Calculated properties

## amorphous form of In2O3, O atom (bonded to 3 In; 2.52 Å from the defect) at an O vacancy holding one H (charge +1; as H on metal; the missing O was bonded to 4 In; nearest metals In at 1.8 Å, In at 2.6 Å, In at 2.6 Å, In at 3.6 Å and In at 3.6 Å)
DFT-r2SCAN results
remark: such values missed their lab check; a learned potential made the glass; includes a lasting rearrangement of the glass
¹⁷O C_Q: 3.46 MHz
asymmetry parameter η of the electric field gradient tensor: 0.49

## sphalerite-structure Al0.75Sc0.25N:Y (2.08 at.% of cations), zero external stress, random alloy modelled by one Al35Sc12YN48 SQS
DFT (LDA) results
remark: not checked against measurements
energy above the wurtzite phase: 104.5 meV per formula unit

## bimolecular gas-phase exchange Rh(CH2CHCH2)3 + BCl3 → Rh(CH2CHCH2)2Cl + BCl2CH2CHCH2
ωB97X-D3(BJ) results
Rh–C bond distance (reacting bond, first reactant): 2.13 angstrom
Rh–C Mayer bond order in the first reactant (reacting bond): 1.77
q_Hirshfeld(Rh) in the first reactant: 0.39 e
r(B-Cl) for the reacting bond of reactant 2: 1.74 angstrom
Mayer bond order in reactant 2 of the B–Cl bond involved in the reaction: 1.33
Hirshfeld charge of the boron atom in the second reactant: 0.16 e

## gaseous Si(OMe)(OEt), name: ethoxo(methoxo)silicon
ωB97X-D3(BJ) results
shortest centre–ligand Si–O bond distance: 1.636 angstrom
longest center-to-ligand Si–O distance: 1.660 angstrom
bond angle ∠(O–Si–O): 101 deg